First-principles data

tetragonal silver magnesium gallium telluride AgMg2GaTe4 [I-42m, tetragonal], Mg vacancy | DFT-HSE06 (remark: further charges may be stable) | ε(-1/-2) − E_v: 0.76 eV | E_c − ε(-1/-2): 1.42 eV
hcp cobalt, F hopping between interstitial positions | DFT-r2SCAN (remark: In r2SCAN this host's supercell distorts by itself, as its close-packed layers shift by about 0.02 Å into pairs, which gains about 0.3 eV) | 3D migration barrier: 0.35 eV
tetragonal copper aluminium diselenide [P4_2/m, tetragonal], (101) surface plane, terminated by Se over AlSe, from the bulk band edges | r2SCAN+rVV10 | VBM depth below vacuum: 5.87 eV
tetragonal AcFS [P4/nmm, tetragonal], Fe at the Ac position | r2SCAN with HSE06 band edges | PL band width W(300 K) for electron capture by the 0 state: 0.54 eV
rhombohedral potassium platinum sulfide KPt2S3 [R-3m, rhombohedral], electron self-trapping | DFT-r2SCAN (remark: no self-trapped carrier was found) | polaron self-trapping energy: 0.00 eV
rhombohedral strontium zinc palladium oxide Sr3ZnPdO6 [R-3c, rhombohedral], H interstitial | r2SCAN with HSE06 band edges | N_unpaired (q = +1): 0.00 | N_unpaired (q = 0): 1 | N_unpaired (q = -1): 0.00
cubic ordered GaAs0.75P0.25 [P-43m, cubic], As vacancy | r2SCAN with HSE06 band edges | N_unpaired (q = +3): 0.00 | N_unpaired (q = +1): 0.00 | N_unpaired (q = -1): 0.00 | N_unpaired (q = -2): 1 | N_unpaired (q = -3): 0.00
monoclinic thulium pentaphosphide [P2_1/m, monoclinic], (10-1) surface plane, terminated by P over TmP2, from the bulk band edges | DFT-r2SCAN (remark: 4f levels left out) | VBM depth below vacuum: 5.09 eV
SiO2, B migration by the interstitial mechanism, α-quartz, charge -1 | RPA+ on r2SCAN's orbitals (remark: The r2SCAN search in the smaller supercell gave a path whose top lies 0.4 eV above this path's highest saddle in that same cell; this method missed its lab check) | 3D migration barrier: 2.49 eV
LaAgO2 [P63/mmc], (10-10) surface, ending in AgO2 over 2 La, from the bulk band edges | DFT-r2SCAN | conduction band minimum below the vacuum level: 2.22 eV
tetragonal Co8Zn intermetallic [I4/mmm, tetragonal], (301) surface plane, terminated by Co8Zn over Co8Zn | DFT-r2SCAN | outward relaxation of surface Co atoms relative to the slab center: -0.08 Å | outward relaxation of surface Zn atoms relative to the slab center: 0.27 Å
monoclinic CdCu2S2SiTe2 [C2, monoclinic], (110) surface plane, terminated by a half layer of Te over Cu and, on the other side, terminated by a half layer of Te over Cd | DFT-r2SCAN | averaged surface energy E_surf: 0.50 J/m^2 | mean direction-averaged surface stress (tensile positive): 0.2 N/m